Cd3Hg3S5Se (space group P3m1, no. 156) by DFT (r2SCAN) -> cell volume per atom 26 A^3/atom